Simulation summary

Calculations on a +2 charged peroxide defect (self-trapped holes) in amorphous indium gallium zinc oxide (In:Ga:Zn = 1:3:2) (on atoms within a few Å of an O site at the top of the valence band, originally bonded to Zn at 1.93 Å, Zn at 2.07 Å, In at 2.09 Å, Zn at 2.14 Å) with DD-PBE0 (remark: a learned potential made the glass; not checked against measurements, and a related check on crystals missed; a single hole may be bound too weakly; one site in one model) yield an effective U of the defect of -0.81 eV.
Calculations on N on O's site in amorphous In-Zn oxide (In:Zn = 1:2) (at an O site originally bonded to Zn at 1.88 Å, Zn at 1.92 Å, Zn at 1.94 Å, Zn at 2.12 Å) with DFT (r2SCAN) (remark: a learned potential made the glass; not checked against measurements, and a related check on crystals missed; a single hole may be bound too weakly; one site in one model; in a larger cell the conduction band may take its electrons) yield an effective U of the defect of 0.58 eV.
Calculations on a peroxide defect (q = +2) formed by hole self-trapping in amorphous In-Ga oxide with In:Ga = 1:2 (on atoms within a few Å of an O site at the top of the valence band, originally bonded to Ga at 1.84 Å, Ga at 1.88 Å, Ga at 1.96 Å) with HISS (remark: a learned potential made the glass; not checked against measurements, and a related check on crystals missed; a single hole may be bound too weakly; one site in one model) yield an effective U of the defect of -1.27 eV.
Calculations on a hole-induced peroxide defect (self-trapped holes, net charge +2) in amorphous InGaZnO₄ generated by melt quenching at 270 K/ps (on atoms within a few Å of an O site at the top of the valence band, originally bonded to Ga at 1.86 Å, Zn at 1.93 Å, In at 2.09 Å) with hybrid DFT (HSE06) (remark: a learned potential made the glass; not checked against measurements, and a related check on crystals missed; a single hole may be bound too weakly; one site in one model) yield an effective U of the defect of -0.54 eV.
With hybrid DFT (HSE06), we obtain for an interstitially incorporated O₂ molecule in amorphous gallium-zinc oxide (Ga:Zn molar ratio of 1:5) (at a site beside a void where it rests at charge 0 as a triplet O2 molecule, with O bonded to no metal, and O bonded to Zn at 2.46 Å) (remark: a learned potential made the glass; not checked against measurements, and a related check on crystals missed; one site in one model; includes a lasting rearrangement of the glass) an effective U of the defect of 0.57 eV.
Calculations on an O vacancy near the interface in HfO₂/SiO₂/Si(001) (2.2 Å into the amorphous SiO2 from interface 1, the upper (001) face of Si against SiO2, at a site bonded to 2 Si) with hybrid DFT (HSE06) (remark: one site in one model; not converged with the cell's size; this method missed its lab check) yield a U_eff (q = +1) of -0.08 eV.
Calculations on a Si vacancy near the interface of pseudomorphic Si₀.₅Ge₀.₅ on Si(001) (2.1 Å into the Si0.5Ge0.5 from interface 1, at a site bonded to 2 Ge + 2 Si) with HISS (remark: one site in one model; a nearby site is lower; a lower state of another sort isn't counted; the same calculation in HSE06 missed its lab check) yield a U_eff (q = -1) of 0.25 eV.
With DD-PBE0, we obtain for N on O's site in amorphous In-Ga-Zn oxide (In:Ga:Zn = 2:2:1) (at an O site originally bonded to In at 2.12 Å, Zn at 2.13 Å, In at 2.19 Å, In at 2.25 Å) (remark: a learned potential made the glass; not checked against measurements, and a related check on crystals missed; a single hole may be bound too weakly; one site in one model) an effective U of the defect of -0.58 eV.
With TASK, we obtain for an O vacancy near the SiO₂/4H-SiC(112̄0) interface (4.9 Å into the amorphous SiO2 from interface 1, at a site bonded to 2 Si) (remark: one site in one model; not converged with the cell's size; the same calculation in HSE06 missed its lab check) a U_eff (q = +1) of -2.20 eV.
With HISS, we obtain for a substitutional nitrogen impurity (N_O) in amorphous In-Ga-Zn-O of composition In:Ga:Zn = 4:2:3 (at an O site originally bonded to Ga at 1.80 Å, Zn at 1.89 Å, In at 2.14 Å) (remark: a learned potential made the glass; not checked against measurements, and a related check on crystals missed; a single hole may be bound too weakly; one site in one model) an effective U of the defect of 0.18 eV.
With DFT (r2SCAN), we obtain for a substitutional nitrogen impurity (N_O) in amorphous In-Ga-Zn-O of composition In:Ga:Zn = 2:1:1 (mean over sites) (remark: a learned potential made the glass; not checked against measurements, and a related check on crystals missed; a single hole may be bound too weakly) an effective U of the defect of 0.23 eV.
With hybrid DFT (HSE06), we obtain for O-vacancy defect near the interface of an amorphous Al₂O₃ film on amorphous InGaZnO₄ (2.5 Å into the amorphous InGaZnO4 from interface 2, at a site bonded to 1 Ga + 2 In + 1 Zn) (remark: one site in one model; a nearby site is lower; a lower state of another sort isn't counted; not converged with the cell's size; a lower structure may be missing; this method missed its lab check) a U_eff (q = +1) of -2.02 eV.